At the DFT (PBEsol) level, cubic Ni<sub>3</sub>Zn (space group Pm-3m, no. 221) shows an atomic volume of 10.9 A^3/atom.

According to PBEsol+DMFT, the (100) facet of orthorhombic VW (space group Cmmm, no. 65) (film thickness 4.6 Å) has a computed energy gap of 0.00 eV.

According to DFT (PBEsol), the (11-20) surface of BaSbAsO6 (space group P312) (10.3 Å film) has a surface formation energy of 0.87 J/m^2.

According to rVV10, the neutral point defect S<sub>i</sub> in orthorhombic TaNbMo<sub>2</sub>S<sub>8</sub> (space group Pmm2, no. 25) (24-atom simulation cell, with respect to the elemental phases) has a ΔE<sub>f</sub> of 2.03 eV.

According to r2SCAN meta-GGA, the neutral point defect Mn<sub>Rh</sub> in hexagonal MnRhAs (space group P6<sub>3</sub>mc, no. 186) (36 atoms per supercell) has an average outward displacement of the defect's nearest neighbors of 0.025 Å and a largest atomic shift in the host crystal of 0.085 Å.

At the mBEEF level, the neutral point defect V<sub>Hf</sub> in trigonal HfZrC (space group P3m1, no. 156) (27-atom simulation cell, with respect to the elemental phases) (remark: doubtful: it includes the strain energy of another functional's geometry) shows a ΔE<sub>f</sub> of 4.57 eV.

At the HSEsol level, the (100) facet of orthorhombic BiPO<sub>4</sub> (space group Cmcm, no. 63) (film thickness 3.5 Å) shows a computed smallest valence-to-conduction band gap at the same k-point of 4.782 eV.

According to r2SCAN0, betaII-Li<sub>2</sub>FeSiO<sub>4</sub> has a computed gap between the highest occupied and lowest unoccupied levels of 4.556 eV and a maximum atom-resolved spin moment of 3.507 μB.

According to DFT (PBEsol), the point defect Al<sub>Sn</sub> in orthorhombic Zr<sub>3</sub>SnN (space group Cmcm, no. 63) (1/6 substitution) has an average DOS within approximately ±0.4 eV of the Fermi level of 0.511 states/eV per atom.

At the HISS level, the (11-20) facet of hexagonal Zr<sub>2</sub>TiN (space group P6<sub>3</sub>/mmc, no. 194) (film thickness 6.3 Å) shows a computed energy gap of 0.00 eV.

At the HSE12 level, the (110) facet of cubic IrRhZnGa (space group F-43m, no. 216) (film thickness 6.3 Å) (remark: doubtful) shows a WF of 4.76 eV.

According to DFT (PBEsol), cubic PdIn (space group Pm-3m, no. 221) has an a-axis lattice constant of 3.247 Å. In experiments on PdIn (Pm-3m), a = 3.25 Å (B2).

According to r2SCAN meta-GGA, the (101) surface of ThCr2Si2-type BaRu2As2 (space group I4/mmm) (7.8 Å film) has a mean NN distance of 2.602 Å, a separation of the film's two opposite outermost atomic planes of 6.688 Å and a shortest nearest-neighbor distance of 2.376 Å.

According to HSE06 hybrid DFT, the point defect Rh<sub>Ge</sub> (4-fold site) in gamma-Ge<sub>3</sub>N<sub>4</sub> (1/12 substitution) (remark: doubtful: the run may have ended in a false, metastable or unconverged electronic or spin state) has a computed gap between the highest occupied and lowest unoccupied levels of 0.000 eV.

At the r2SCAN meta-GGA level, a neutral Ge-on-Si antisite (site 2 of 3) in Sn6Ge7Si3 (space group Pm) (32-atom cell) shows an average outward displacement of the defect's nearest neighbors of 0.042 Å and a largest atomic shift in the host crystal of 0.053 Å.

At the r2SCAN meta-GGA level, tetragonal Mn<sub>2</sub>Co<sub>5</sub>Ni (space group I4/mmm, no. 139) shows an average DOS within approximately ±0.4 eV of the Fermi level of 0.827 states/eV per atom, a spin polarization near the Fermi level of -56.98 % and a maximum atom-resolved spin moment of 3.523 μB.

At the AM05 level, the point defect Co<sub>Zn</sub> (12-fold site) in cubic Hf<sub>3</sub>Zn<sub>3</sub>N (space group Fd-3m, no. 227) (1/12 substitution) shows an average DOS within approximately ±0.4 eV of the Fermi level of 0.584 states/eV per atom.

At the r2SCAN+SOC level, the (0001) facet of rhombohedral Ta<sub>2</sub>W<sub>2</sub>Mo (space group R-3m, no. 166) (film thickness 13.7 Å) shows an average DOS within approximately ±0.2 eV of the Fermi level of 0.783 states/eV per atom.

According to BEEF-vdW, the (110) facet of monoclinic CaZnTeO<sub>5</sub> (space group C2/c, no. 15) (film thickness 10.1 Å) (remark: doubtful: it includes the strain energy of another functional's geometry) has a surface formation energy of 0.73 J/m^2.

At the r2SCAN meta-GGA level, the neutral point defect H<sub>i</sub> in trigonal Mg<sub>2</sub>ZnO<sub>3</sub> (space group P-3m1, no. 164) (24 atoms per supercell) shows a net magnetic moment of the simulation cell (spin only) of 0.958 μB and a maximum atom-resolved spin moment of 0.180 μB.

According to r2SCAN meta-GGA, the point defect Ir<sub>Ru</sub> (next to 4 Al, 6 Ru and 4 Ta) in tetragonal TaRu<sub>5</sub>Al<sub>4</sub> (space group P4/mmm, no. 123) (1/20 substitution) has an average DOS within approximately ±0.4 eV of the Fermi level of 0.497 states/eV per atom.

At the r2SCAN+rVV10+SOC level, the (101) facet of tetragonal Pd<sub>2</sub>AgCu<sub>3</sub> (space group P4/mmm, no. 123) (film thickness 8.5 Å) shows a WF of 4.54 eV.

At the r2SCAN+rVV10 level, the (100) facet of monoclinic Pb<sub>4</sub>SnSe<sub>5</sub> (space group C2/m, no. 12) (film thickness 12.4 Å) shows a valence band maximum below the vacuum level of 4.72 eV.

According to MGGAC, the (100) facet of tetragonal Cs<sub>2</sub>PtF<sub>4</sub>Cl<sub>2</sub> (space group I4/mmm, no. 139) (film thickness 7.0 Å) has a valence band maximum below the vacuum level of 7.44 eV.